Calculated properties

Compound; Symmetry; Method; Result
tetragonal Zr4PdSb; I422, tetragonal; r²SCAN; "density 7.63 g/cm³; energy above competing phases 76 meV/atom; cohesive energy 5.46 eV/atom; states at Fermi level 1.18 per eV per atom"
monoclinic ordered Sr2Cd0.5Zn0.5P2; P21/m, monoclinic; r²SCAN; "density 4.13 g/cm³; cohesive energy 3.40 eV/atom"